First-principles data

Ge2O6Zr (P-31m, trigonal) / r2SCAN (remark: doubtful) / electron effective mass m*: 0.91 mₑ
K2PbS3SeTh (Pm, monoclinic) / PBEsol / harmonic mean of the directional hole effective masses: 0.624 mₑ / G_VRH: 21.49 GPa / VRH Young's modulus: 54.17 GPa / isotropic Poisson ratio (VRH): 0.260 / speed of sound (longitudinal, polycrystalline): 3.630 km/s